Relaxed structures from a DFT study of Cu on Ga's site at the Ga core of the 30° Shockley partial in GaP (F-43m)

They can include metastable forms and reference structures, such as a clean host or a free molecule. Learned potentials proposed many of the starting structures, and made any amorphous part.

The defect in the perfect supercell (CuGa287P288, charge +1, net moment 1 μB), relaxed in r2SCAN:
576
Lattice="20.0321 -18.8864 0 20.0321 18.8864 0 0 0 15.4207" pbc="T T T"
P 20.032 -16.527 -0.001
Ga 22.258 -15.74 0
P 15.581 -13.38 -0.001
P 22.257 -13.379 0.001
Ga 17.808 -12.592 0
Ga 24.484 -12.592 0.002
P 11.13 -10.232 -0.001
P 17.807 -10.23 0
P 24.483 -10.231 0.003
Ga 13.355 -9.445 0
Ga 20.033 -9.443 0.002
Ga 26.709 -9.444 0.004
P 13.356 -7.082 0
P 20.034 -7.081 0.001
P 26.714 -7.085 0.004
Ga 8.902 -6.298 -0.001
Ga 15.582 -6.295 0.001
Ga 22.261 -6.295 0.002
P 8.903 -3.935 -0.001
P 15.581 -3.933 0.001
P 22.26 -3.934 0.002
Ga 24.487 -3.15 0
Ga 4.451 -3.149 -0.002
Ga 11.129 -3.148 0
Ga 17.807 -3.146 0.001
P 4.451 -0.788 -0.001
P 11.129 -0.785 0.001
P 17.806 -0.784 0.001
P 24.485 -0.789 0
Ga 6.677 -0.001 0
Ga 13.354 0.002 0.001
Ga 20.033 0.001 0.001
P 6.677 2.361 0.001
P 13.354 2.366 0.001
P 20.032 2.363 0
P 26.71 2.357 -0.001
Ga 8.902 3.147 0.002
Ga 22.258 3.148 0
Ga 35.614 3.144 -0.001
Ga 15.578 3.154 0
P 8.902 5.51 0.004
P 15.577 5.518 -0.001
P 22.257 5.509 -0.001
Ga 11.126 6.298 0.004
Ga 17.804 6.301 0
Ga 24.483 6.294 -0.001
Ga 31.161 6.291 -0.001
P 11.126 8.662 0.005
Ga 26.709 9.44 -0.001
Ga 13.34 9.481 0.003
Ga 18.92 -15.739 1.927
P 18.92 -13.378 1.928
P 25.595 -13.38 1.93
Ga 14.469 -12.593 1.927
Ga 21.146 -12.591 1.929
P 14.468 -10.231 1.927
P 21.145 -10.23 1.929
P 27.82 -10.232 1.932
Ga 10.016 -9.446 1.927
Ga 16.695 -9.443 1.928
Ga 23.371 -9.444 1.931
Ga 30.045 -9.442 1.934
P 10.017 -7.084 1.926
P 16.695 -7.081 1.928
P 23.373 -7.083 1.93
P 30.048 -7.083 1.936
Ga 12.242 -6.296 1.928
Ga 18.921 -6.294 1.929
Ga 25.6 -6.297 1.932
Ga 32.283 -6.314 1.923
P 5.564 -3.937 1.926
P 12.242 -3.934 1.928
P 18.92 -3.932 1.929
P 25.601 -3.937 1.928
P 32.274 -3.945 1.924
Ga 27.829 -3.157 1.924
Ga 34.496 -3.153 1.922
Ga 7.789 -3.15 1.927
Ga 14.468 -3.147 1.928
Ga 21.147 -3.147 1.929
P 1.112 -0.788 1.926
P 7.79 -0.788 1.928
P 14.467 -0.784 1.929
P 21.146 -0.786 1.929
P 27.826 -0.794 1.924
P 34.501 -0.79 1.925
Ga 3.338 -0.002 1.927
Ga 10.015 -0.001 1.929
Ga 16.693 0.003 1.928
Ga 23.372 -0.001 1.927
Ga 30.053 -0.017 1.921
Ga 36.725 -0.001 1.925
P 3.338 2.359 1.928
P 10.015 2.361 1.929
P 16.692 2.366 1.928
P 23.371 2.36 1.927
P 30.052 2.35 1.921
P 36.726 2.36 1.926
Ga 5.563 3.146 1.929
Ga 12.24 3.148 1.93
Ga 25.597 3.145 1.926
Ga 32.275 3.142 1.925
Ga 18.919 3.15 1.928
P 12.239 5.512 1.931
P 18.917 5.511 1.927
P 25.597 5.506 1.926
P 32.275 5.505 1.925
Ga 7.788 6.295 1.932
Ga 14.462 6.302 1.926
Ga 21.144 6.296 1.927
Ga 27.822 6.291 1.926
P 14.46 8.666 1.926
P 21.142 8.657 1.925
P 27.823 8.653 1.926
Ga 16.686 9.448 1.924
Ga 23.369 9.442 1.926
P 16.675 11.807 1.915
P 23.367 11.803 1.924
Ga 18.907 12.592 1.918
Ga 25.594 12.589 1.925
P 18.915 14.952 1.923
Ga 21.142 15.738 1.924
Ga 31.163 -3.154 3.849
P 20.025 11.805 3.847
Ga 15.576 12.59 3.85
Ga 22.253 12.591 3.85
P 20.032 -16.526 3.854
Ga 22.258 -15.739 3.856
P 15.582 -13.378 3.854
P 22.257 -13.378 3.856
Ga 17.808 -12.59 3.855
Ga 24.483 -12.592 3.858
P 11.13 -10.232 3.854
P 17.807 -10.229 3.856
P 24.483 -10.231 3.858
Ga 13.356 -9.444 3.855
Ga 20.033 -9.442 3.857
Ga 26.708 -9.445 3.86
P 13.356 -7.082 3.855
P 20.034 -7.081 3.857
P 26.709 -7.084 3.86
Ga 8.902 -6.298 3.854
Ga 15.582 -6.294 3.856
Ga 22.261 -6.295 3.858
Ga 28.934 -6.299 3.861
P 8.903 -3.936 3.854
P 15.581 -3.932 3.856
P 22.261 -3.934 3.857
P 28.937 -3.938 3.855
P 35.612 -3.935 3.85
Ga 4.45 -3.149 3.853
Ga 11.128 -3.149 3.855
Ga 17.807 -3.145 3.857
Ga 24.487 -3.149 3.856
P 4.451 -0.789 3.854
P 11.129 -0.787 3.856
P 17.806 -0.783 3.857
P 24.486 -0.789 3.855
P 31.164 -0.791 3.851
P 37.839 -0.787 3.853
Ga 0 0 3.854
Ga 6.676 -0.002 3.856
Ga 13.354 0.001 3.856
Ga 20.033 0.002 3.857
Ga 26.712 -0.005 3.853
Ga 33.389 -0.002 3.852
P 6.676 2.359 3.856
P 13.353 2.363 3.857
P 20.031 2.363 3.856
P 26.711 2.356 3.853
P 33.389 2.36 3.853
Ga 8.901 3.147 3.857
Ga 22.258 3.148 3.855
Ga 28.937 3.139 3.851
Ga 35.614 3.147 3.854
Ga 15.578 3.151 3.855
P 8.902 5.508 3.858
P 15.577 5.514 3.855
P 22.257 5.509 3.854
P 28.938 5.502 3.852
Ga 11.126 6.296 3.859
Ga 17.803 6.299 3.854
Ga 24.483 6.293 3.854
Ga 31.162 6.292 3.853
P 11.127 8.656 3.86
P 17.802 8.66 3.852
P 24.483 8.654 3.853
Ga 13.352 9.445 3.859
Ga 20.029 9.445 3.852
Ga 26.709 9.439 3.854
P 13.354 11.803 3.862
P 26.708 11.801 3.853
P 22.256 14.951 3.852
Ga 17.804 15.739 3.852
Ga 18.92 -15.738 5.782
P 18.92 -13.377 5.783
P 25.596 -13.379 5.785
Ga 14.469 -12.59 5.782
Ga 21.145 -12.59 5.784
P 14.469 -10.229 5.783
P 21.145 -10.23 5.785
P 27.822 -10.23 5.786
Ga 10.016 -9.446 5.782
Ga 16.695 -9.442 5.784
Ga 23.371 -9.444 5.786
P 10.016 -7.084 5.782
P 16.696 -7.08 5.784
P 23.373 -7.083 5.786
P 30.048 -7.082 5.788
Ga 12.242 -6.296 5.783
Ga 18.923 -6.293 5.786
Ga 25.598 -6.296 5.788
Ga 32.272 -6.295 5.782
P 5.564 -3.937 5.781
P 12.242 -3.934 5.783
P 18.921 -3.932 5.785
P 25.599 -3.936 5.785
P 32.275 -3.934 5.778
Ga 27.825 -3.151 5.784
Ga 7.789 -3.149 5.782
Ga 14.467 -3.146 5.784
Ga 21.148 -3.147 5.785
Ga 34.5 -3.149 5.778
P 1.113 -0.787 5.781
P 7.79 -0.788 5.783
P 14.467 -0.784 5.784
P 21.146 -0.786 5.784
P 27.825 -0.79 5.782
P 34.501 -0.787 5.779
Ga 3.339 0 5.782
Ga 10.015 -0.001 5.784
Ga 16.692 0.004 5.785
Ga 23.373 -0.001 5.784
Ga 30.05 -0.004 5.779
Ga 36.727 0 5.78
P 3.339 2.36 5.783
P 10.015 2.361 5.785
P 16.691 2.368 5.785
P 23.372 2.36 5.782
P 30.051 2.358 5.78
P 36.727 2.361 5.781
Ga 5.564 3.147 5.784
Ga 12.239 3.149 5.785
Ga 25.598 3.144 5.782
Ga 32.276 3.147 5.78
Ga 18.918 3.151 5.784
P 12.24 5.51 5.786
P 18.917 5.512 5.783
P 25.597 5.505 5.781
P 32.276 5.508 5.781
Ga 7.789 6.295 5.785
Ga 14.465 6.297 5.785
Ga 21.143 6.297 5.782
Ga 27.823 6.289 5.781
P 14.467 8.656 5.785
P 21.142 8.657 5.78
P 27.823 8.651 5.781
Ga 10.015 9.443 5.787
Ga 16.691 9.445 5.782
Ga 23.369 9.443 5.781
P 16.695 11.806 5.776
P 23.367 11.803 5.779
Ga 18.919 12.593 5.778
Ga 25.594 12.589 5.78
P 18.919 14.953 5.779
Ga 21.145 15.739 5.78
P 20.033 -16.525 7.709
Ga 22.259 -15.738 7.71
P 15.582 -13.377 7.709
P 22.259 -13.377 7.711
Ga 17.808 -12.589 7.71
Ga 24.484 -12.591 7.712
P 11.13 -10.232 7.71
P 17.808 -10.228 7.711
P 24.485 -10.23 7.713
Ga 13.356 -9.444 7.71
Ga 20.034 -9.442 7.712
Ga 26.71 -9.444 7.714
P 13.356 -7.082 7.711
P 20.037 -7.081 7.714
P 26.714 -7.083 7.715
Ga 8.902 -6.298 7.709
Ga 15.582 -6.294 7.712
Ga 22.264 -6.294 7.715
Ga 28.94 -6.298 7.719
P 8.903 -3.936 7.71
P 15.581 -3.932 7.712
P 22.261 -3.934 7.713
P 28.939 -3.936 7.712
P 35.614 -3.933 7.705
Ga 4.452 -3.148 7.709
Ga 11.128 -3.148 7.711
Ga 17.807 -3.145 7.712
Ga 24.488 -3.149 7.714
Ga 31.164 -3.15 7.707
P 4.452 -0.788 7.709
P 11.129 -0.786 7.711
P 17.806 -0.783 7.712
P 24.486 -0.788 7.712
P 31.164 -0.788 7.707
P 37.84 -0.786 7.707
Ga 0.001 0.001 7.708
Ga 6.677 -0.001 7.71
Ga 13.354 0.002 7.713
Ga 20.033 0.002 7.712
Ga 26.712 -0.004 7.711
Ga 33.389 0 7.706
P 6.677 2.36 7.711
P 13.353 2.365 7.713
P 20.032 2.363 7.711
P 26.712 2.357 7.71
P 33.389 2.361 7.707
Ga 8.902 3.148 7.712
Ga 22.258 3.148 7.71
Ga 28.937 3.141 7.709
Ga 35.615 3.149 7.708
Ga 15.578 3.153 7.715
P 8.903 5.509 7.713
P 15.577 5.517 7.716
P 22.257 5.509 7.709
P 28.938 5.504 7.71
Ga 11.127 6.299 7.713
Ga 17.804 6.299 7.712
Ga 24.483 6.294 7.709
Ga 31.162 6.293 7.709
P 11.128 8.659 7.715
P 17.804 8.659 7.71
P 24.483 8.655 7.708
Ga 13.353 9.447 7.712
Ga 20.03 9.445 7.709
Ga 26.709 9.44 7.708
P 13.358 11.806 7.698
P 20.031 11.805 7.706
P 26.708 11.801 7.708
Ga 15.581 12.592 7.704
Ga 22.257 12.592 7.708
P 22.258 14.952 7.707
Ga 17.807 15.74 7.706
Ga 18.922 -15.737 9.636
P 18.921 -13.376 9.638
P 25.597 -13.378 9.639
Ga 14.469 -12.592 9.637
Ga 21.147 -12.59 9.639
P 14.469 -10.23 9.638
P 21.147 -10.229 9.64
P 27.824 -10.228 9.641
Ga 10.016 -9.446 9.637
Ga 16.695 -9.442 9.639
Ga 23.374 -9.442 9.641
Ga 30.049 -9.437 9.643
P 10.016 -7.084 9.637
P 16.695 -7.081 9.639
P 23.38 -7.082 9.644
P 30.06 -7.078 9.644
Ga 12.242 -6.296 9.638
Ga 18.922 -6.293 9.64
Ga 25.61 -6.296 9.646
Ga 32.297 -6.305 9.641
P 5.564 -3.936 9.636
P 12.242 -3.934 9.638
P 18.921 -3.932 9.639
P 25.603 -3.936 9.642
P 32.278 -3.937 9.63
Ga 27.831 -3.155 9.643
Ga 7.79 -3.149 9.637
Ga 14.467 -3.146 9.639
Ga 21.147 -3.147 9.64
Ga 34.5 -3.148 9.633
P 1.114 -0.786 9.636
P 7.79 -0.787 9.638
P 14.467 -0.784 9.64
P 21.146 -0.786 9.639
P 27.826 -0.792 9.639
P 34.502 -0.785 9.633
Ga 3.34 0 9.637
Ga 10.016 0.001 9.639
Ga 16.693 0.004 9.64
Ga 23.372 -0.001 9.639
Ga 30.052 -0.011 9.637
Ga 36.728 0.001 9.634
P 3.34 2.361 9.638
P 10.016 2.364 9.64
P 16.692 2.367 9.641
P 23.371 2.36 9.638
P 30.052 2.354 9.638
P 36.728 2.362 9.635
Ga 5.565 3.148 9.638
Ga 25.597 3.145 9.637
Ga 32.276 3.144 9.635
Ga 12.24 3.152 9.641
Ga 18.919 3.151 9.639
P 12.24 5.516 9.642
P 18.918 5.512 9.639
P 25.597 5.506 9.637
P 32.276 5.507 9.637
Ga 7.79 6.297 9.64
Ga 14.462 6.308 9.646
Ga 21.144 6.297 9.637
Ga 27.823 6.291 9.637
P 14.46 8.675 9.647
P 21.143 8.658 9.637
P 27.823 8.653 9.637
Ga 16.688 9.45 9.638
Ga 23.369 9.443 9.636
P 16.692 11.808 9.631
P 23.369 11.803 9.636
Ga 18.917 12.594 9.635
Ga 25.595 12.589 9.637
P 18.92 14.954 9.633
Ga 21.146 15.74 9.635
P 20.033 -16.525 11.564
Ga 22.26 -15.738 11.565
P 15.582 -13.378 11.565
P 22.259 -13.377 11.566
Ga 17.808 -12.591 11.565
Ga 24.486 -12.59 11.567
P 11.13 -10.232 11.565
P 17.808 -10.229 11.566
P 24.487 -10.229 11.569
Ga 13.355 -9.444 11.565
Ga 20.034 -9.442 11.567
Ga 26.714 -9.441 11.57
P 13.355 -7.082 11.566
P 20.035 -7.081 11.567
P 26.73 -7.082 11.576
Ga 8.902 -6.297 11.565
Ga 15.581 -6.295 11.566
Ga 22.262 -6.295 11.569
Ga 28.978 -6.307 11.598
P 8.903 -3.935 11.565
P 15.581 -3.932 11.566
P 22.261 -3.934 11.567
P 28.949 -3.942 11.569
P 35.613 -3.934 11.559
Ga 31.185 -3.176 11.579
Ga 4.452 -3.148 11.564
Ga 11.129 -3.148 11.566
Ga 17.807 -3.146 11.567
Ga 24.488 -3.15 11.569
P 4.452 -0.787 11.565
P 11.129 -0.785 11.566
P 17.807 -0.784 11.567
P 24.486 -0.788 11.566
P 31.168 -0.799 11.566
P 37.84 -0.786 11.561
Ga 0.003 0.001 11.563
Ga 6.678 0 11.566
Ga 13.354 0.002 11.567
Ga 20.033 0.002 11.567
Ga 26.712 -0.004 11.566
Ga 33.389 -0.005 11.562
P 6.678 2.362 11.566
P 13.354 2.366 11.568
P 20.032 2.363 11.566
P 26.711 2.357 11.565
P 33.389 2.359 11.563
Ga 8.903 3.15 11.567
Ga 22.258 3.148 11.566
Ga 28.936 3.141 11.564
Ga 35.615 3.146 11.563
Ga 15.578 3.155 11.569
P 8.904 5.514 11.568
P 15.577 5.52 11.569
P 22.257 5.509 11.565
P 28.937 5.504 11.565
Ga 11.128 6.306 11.57
Ga 17.805 6.302 11.566
Ga 24.483 6.294 11.564
Ga 31.162 6.292 11.564
P 11.129 8.672 11.574
P 17.802 8.662 11.566
P 24.483 8.655 11.564
Ga 20.028 9.445 11.564
Ga 26.709 9.44 11.564
Ga 13.343 9.496 11.576
P 20.026 11.806 11.564
P 26.709 11.802 11.564
P 13.314 11.861 11.601
Ga 15.547 12.587 11.553
Ga 22.254 12.591 11.564
P 22.257 14.952 11.563
Ga 17.806 15.739 11.56
Ga 18.921 -15.741 13.492
P 18.919 -13.379 13.493
P 25.598 -13.376 13.495
Ga 14.469 -12.593 13.492
Ga 21.146 -12.592 13.494
P 14.469 -10.231 13.493
P 21.146 -10.23 13.495
P 27.825 -10.225 13.498
Ga 10.016 -9.446 13.492
Ga 16.695 -9.443 13.494
Ga 23.373 -9.443 13.496
Ga 30.052 -9.416 13.503
P 10.016 -7.084 13.492
P 16.695 -7.081 13.494
P 23.376 -7.082 13.496
P 30.128 -7.058 13.516
Ga 12.242 -6.297 13.493
Ga 18.921 -6.294 13.495
Ga 25.606 -6.298 13.497
Cu 32.291 -6.313 13.482
P 32.285 -4.018 13.48
P 5.564 -3.936 13.492
P 12.242 -3.934 13.493
P 18.92 -3.933 13.495
P 25.602 -3.937 13.495
Ga 27.832 -3.157 13.494
Ga 34.479 -3.166 13.483
Ga 7.79 -3.149 13.493
Ga 14.468 -3.147 13.494
Ga 21.147 -3.147 13.495
P 1.113 -0.787 13.491
P 7.79 -0.787 13.493
P 14.468 -0.784 13.494
P 21.146 -0.786 13.494
P 27.826 -0.793 13.492
P 34.498 -0.792 13.488
Ga 3.34 0 13.492
Ga 10.016 0 13.494
Ga 16.693 0.003 13.495
Ga 23.372 -0.001 13.494
Ga 30.053 -0.014 13.491
Ga 36.727 -0.006 13.49
P 3.34 2.361 13.493
P 10.016 2.364 13.495
P 16.692 2.366 13.494
P 23.371 2.36 13.493
P 30.051 2.353 13.491
P 36.725 2.358 13.491
Ga 5.566 3.148 13.494
Ga 25.597 3.145 13.492
Ga 32.275 3.142 13.491
Ga 12.24 3.151 13.495
Ga 18.919 3.151 13.494
P 12.24 5.518 13.496
P 18.917 5.512 13.493
P 25.596 5.506 13.492
P 32.275 5.505 13.492
Ga 7.794 6.298 13.497
Ga 14.461 6.312 13.495
Ga 21.144 6.297 13.492
Ga 27.822 6.291 13.492
P 14.455 8.68 13.496
P 21.142 8.658 13.491
P 27.823 8.653 13.492
Ga 23.369 9.442 13.491
Ga 16.684 9.453 13.492
P 16.672 11.812 13.486
P 23.368 11.803 13.491
Ga 18.904 12.592 13.489
Ga 25.595 12.589 13.492
P 18.915 14.952 13.489
Ga 21.144 15.738 13.491
Ga 28.955 -6.315 15.41
P 28.944 -3.947 15.418
P 35.604 -3.937 15.413
Ga 31.183 -3.191 15.392
P 31.169 -0.809 15.411
P 37.837 -0.789 15.418
Ga 0 -0.001 15.419
Ga 26.712 -0.005 15.419
Ga 33.388 -0.01 15.417
P 33.388 2.356 15.418
Ga 28.936 3.14 15.419
P 28.937 5.503 15.419
P 17.801 8.661 15.418
P 24.483 8.655 15.419
Ga 20.027 9.444 15.419
P 13.285 11.841 15.378
P 20.024 11.805 15.415
P 26.709 11.802 15.419
Ga 15.527 12.585 15.406
Ga 22.253 12.591 15.417
P 22.255 14.951 15.418
Ga 17.8 15.736 15.416
